Simulation summary

* Ta6W3Re (P21/m): DFT-r2SCAN net spin moment 0.00 μ_B/atom
* SrGeN (R-3m): r2SCAN+rVV10 net spin moment 0.00 μ_B/atom
* BaCaSi (Pnma): DFT-HSE06 net spin moment 0.00 μ_B/atom
* V5Te8 (C2/m): DFT-r2SCAN net spin moment 0.71 μ_B/atom
* hexagonal GST-147: optB86b-vdW net spin moment 0.00 μ_B/atom
* ZnSb2O4 (P42/mbc): DFT-HSE06 net spin moment 0.00 μ_B/atom
* Pb2La4Cl3 (P-3m1): rev-vdW-DF2 net spin moment 0.00 μ_B/atom
* monoclinic V6C5 (C2/m): DFT-r2SCAN net spin moment 0.00 μ_B/atom
* Rb2Ba(CO3)2 (R-3m): r2SCAN+rVV10 net spin moment 0.00 μ_B/atom
* MgCdZn2Te4 (I-42m): r2SCAN+rVV10 net spin moment 0.00 μ_B/atom
* KSi2N3 (Cmc21): DFT-r2SCAN net spin moment 0.00 μ_B/atom
* LaMg4Ni (P-62m): DFT-r2SCAN (remark: the magnetic order is undecided) net spin moment 0.09 μ_B/atom